Calculated properties

| formula | system | theory | remark | result |
|---|---|---|---|---|
| amorphous ternary oxide containing indium and zinc in a mole ratio of 1 to 5 | Zn atom (neighbours O at 1.94, 1.96 and 1.97 Å; H at 1.63 Å; nearest metal Zn at 2.73 Å; 1.63 Å from the defect) at interstitial H (charge -1; as H on metal; nearest metals Zn at 1.6 Å, Zn at 1.6 Å, Zn at 2.6 Å, Zn at 2.7 Å and Zn at 2.9 Å) | LAK ΔSCF on r²SCAN geometries | not checked against measurements; a learned potential made the glass; the structure isn't a minimum in HSE06; usually not the lowest form at this charge; includes a lasting rearrangement of the glass; without the cell's charged background, about 0.2 eV higher per unit of positive charge | Zn 2p chemical shift in binding energy, referenced to the average of all Zn sites in the defect-free film -0.06 eV |
| amorphous In-Ga-Zn-O (In:Ga:Zn = 1:1:4) | Zn atom (with a share of the trapped electrons; neighbours O at 1.94, 1.96 and 2.13 Å; nearest metal Zn at 2.53 Å; 1.61 Å from the defect) at an O vacancy (charge 0; the missing O was bonded to 1 In and 2 Zn; nearest metals Zn at 1.6 Å, Zn at 1.7 Å, In at 1.8 Å, Zn at 2.8 Å and In at 3.0 Å) | HSE06 ΔSCF on r²SCAN geometries | not checked against measurements; a learned potential made the glass | Zn 2p chemical shift in binding energy, referenced to the average of all Zn sites in the defect-free film 0.18 eV |
| amorphous ternary oxide containing gallium and zinc in a mole ratio of 5 to 1 | Zn atom (neighbours O at 1.97, 1.98, 2.12 and 2.17 Å; H at 1.72 Å; nearest metal Ga at 2.69 Å; 1.72 Å from the defect) at an O vacancy holding one H (charge -1; as H on metal; the missing O was bonded to 2 Ga and 1 Zn; nearest metals Ga at 1.6 Å, Ga at 1.6 Å, Zn at 2.3 Å, Ga at 2.9 Å and Ga at 3.1 Å) | HSE06 ΔSCF on r²SCAN geometries | not checked against measurements; a learned potential made the glass; metals trap two of the electrons; without the cell's charged background, about 0.2 eV higher per unit of positive charge | Zn 2p chemical shift in binding energy, referenced to the average of all Zn sites in the defect-free film 0.18 eV |
| amorphous In-Zn oxide (In:Zn = 2:1) | Zn atom (neighbours O at 2.00, 2.03, 2.10 and 2.13 Å; H at 1.91 Å; nearest metal In at 2.97 Å; 1.91 Å from the defect) at interstitial H (charge -1; as H on metal; nearest metals Zn at 1.9 Å, In at 2.0 Å, Zn at 2.1 Å, Zn at 2.8 Å and In at 3.3 Å) | HSE06 ΔSCF on r²SCAN geometries | not checked against measurements; a learned potential made the glass; usually not the lowest form at this charge; without the cell's charged background, about 0.2 eV higher per unit of positive charge | Zn 2p chemical shift in binding energy, referenced to the average of all Zn sites in the defect-free film -0.10 eV |
| all-amorphous Al2O3-on-In3GaZn2O8 stack | Zn atom (bonded to 4 O at 1.90 to 2.12 Å; 4.5 Å from the defect's centre; 3.6 Å into the amorphous In3GaZn2O8 from the interface) at an O vacancy (charge 0; 1.1 Å into the amorphous In3GaZn2O8 from the interface) in a stack | PBEsol ΔSCF on HSE06 geometries | atoms' shifts narrowly missed their lab check; one small model of the interface; includes a wider rearrangement of the stack; atoms move off their sites | Zn 2p binding energy shift relative to the average inside the defect-free amorphous In3GaZn2O8 0.15 eV; Zn 2p ΔBE (initial-state part, ref. mean BE inside a-In3GaZn2O8 without the defect) 0.05 eV; Zn 2p final-state shift, referenced to the mean peak position in the interior of the pristine amorphous In3GaZn2O8 0.10 eV |
| amorphous In-Ga-Zn oxide (In:Ga:Zn = 1:3:6) | Zn atom (neighbours O at 1.84, 1.85 and 1.96 Å; nearest metal Zn at 2.96 Å; 2.01 Å from the defect) at an O vacancy (charge +2; the missing O was bonded to 1 Ga and 3 Zn; nearest metals Zn at 2.0 Å, Zn at 2.0 Å, Ga at 2.2 Å, Zn at 2.8 Å and Ga at 3.0 Å) | LAK ΔSCF on r²SCAN geometries | not checked against measurements; a learned potential made the glass; includes a lasting rearrangement of the glass; without the cell's charged background, about 0.2 eV higher per unit of positive charge | Zn 2p chemical shift in binding energy, referenced to the average of all Zn sites in the defect-free film 1.07 eV |
| all-amorphous HfO2-on-InGaZnO4 stack | Zn atom (bonded to 4 O at 1.91 to 2.17 Å; 2.3 Å from the defect's centre; 0.2 Å into the amorphous HfO2 from the interface) at interstitial H (charge +1; 1.0 Å into the amorphous InGaZnO4 from the interface) in a stack | HSE06 ΔSCF | atoms' shifts narrowly missed their lab check; one small model of the interface | Zn 2p core-level shift (CLS) referenced to the same atom in the defect-free cell 0.38 eV |
| amorphous ternary oxide containing gallium and zinc in a mole ratio of 1 to 5 | Zn atom (neighbours O at 2.00 and 2.08 Å; H at 1.72 Å; nearest metal Zn at 2.65 Å; 1.62 Å from the defect) at an O vacancy holding one H (charge -1; as H on metal; the missing O was bonded to 4 Zn; nearest metals Zn at 1.6 Å, Zn at 1.8 Å, Zn at 1.8 Å, Zn at 2.5 Å and Zn at 3.4 Å) | HSE06 ΔSCF on r²SCAN geometries | not checked against measurements; a learned potential made the glass; metals trap two of the electrons, and in HSE06 such forms are almost never as stable as charge +1; without the cell's charged background, about 0.2 eV higher per unit of positive charge | Zn 2p chemical shift in binding energy, referenced to the average of all Zn sites in the defect-free film 0.19 eV |